First-principles data

- NbNiGa (F-43m): DFT-r2SCAN largest longitudinal piezoelectric stress constant 0.13 C m⁻², effective d33 along the optimum direction 0.7 pC/N, maximum piezoelectric strain constant in shear 1.2 pC/N, magnitude of the hydrostatic piezoelectric coefficient dh 0.0 pC/N, max. longitudinal piezo voltage constant g 2.2 mV m/N, (k_t²)_max 0.0 %
- Sr7CaPt2O12 (R32): DFT-r2SCAN largest longitudinal piezoelectric stress constant 0.03 C m⁻², effective d33 along the optimum direction 0.3 pC/N, maximum piezoelectric strain constant in shear 0.5 pC/N, magnitude of the hydrostatic piezoelectric coefficient dh 0.0 pC/N, max. longitudinal piezo voltage constant g 2.3 mV m/N, (k_t²)_max 0.0 %
- YCuS2 (P2_12_12_1): DFT-r2SCAN largest longitudinal piezoelectric stress constant 0.10 C m⁻², effective d33 along the optimum direction 1.2 pC/N, maximum piezoelectric strain constant in shear 7.1 pC/N, magnitude of the hydrostatic piezoelectric coefficient dh 0.0 pC/N, max. longitudinal piezo voltage constant g 8.3 mV m/N, (k_t²)_max 0.0 %
- MgV2O2F6 (P1): r²SCAN+U and HSE06 largest longitudinal piezoelectric stress constant 0.78 C m⁻², effective d33 along the optimum direction 8.5 pC/N, maximum piezoelectric strain constant in shear 13.9 pC/N, magnitude of the hydrostatic piezoelectric coefficient dh 5.1 pC/N, max. longitudinal piezo voltage constant g 136 mV m/N, (k_t²)_max 9.7 %
- AlCr5Se8 (F-43m): r²SCAN and HSE06 largest longitudinal piezoelectric stress constant 0.09 C m⁻², effective d33 along the optimum direction 1.1 pC/N, maximum piezoelectric strain constant in shear 2.0 pC/N, magnitude of the hydrostatic piezoelectric coefficient dh 0.0 pC/N, max. longitudinal piezo voltage constant g 9.1 mV m/N, (k_t²)_max 0.0 %
- Ag2Al2Te3Se (C2): r²SCAN+rVV10 and r²SCAN largest longitudinal piezoelectric stress constant 0.15 C m⁻², effective d33 along the optimum direction 3.4 pC/N, maximum piezoelectric strain constant in shear 8.0 pC/N, magnitude of the hydrostatic piezoelectric coefficient dh 0.3 pC/N, max. longitudinal piezo voltage constant g 40.4 mV m/N, (k_t²)_max 0.3 %
- Bi6ZnO8(SO4)2 (C2): DFT-r2SCAN largest longitudinal piezoelectric stress constant 1.29 C m⁻², effective d33 along the optimum direction 13.6 pC/N, maximum piezoelectric strain constant in shear 21.6 pC/N, magnitude of the hydrostatic piezoelectric coefficient dh 15.8 pC/N, max. longitudinal piezo voltage constant g 60.7 mV m/N, (k_t²)_max 7.9 %
- Sr2ZnSb2 (Cmc21): r²SCAN+rVV10 and r²SCAN largest longitudinal piezoelectric stress constant 0.91 C m⁻², effective d33 along the optimum direction 41.4 pC/N, maximum piezoelectric strain constant in shear 52.0 pC/N, magnitude of the hydrostatic piezoelectric coefficient dh 11.8 pC/N, max. longitudinal piezo voltage constant g 205 mV m/N, (k_t²)_max 11.7 %